ScGaO₃ (scandium gallium oxide) (R3̄, no. 148) by r2SCAN + spin-orbit coupling => electronic band gap at the r2SCAN+SOC level 4.90 eV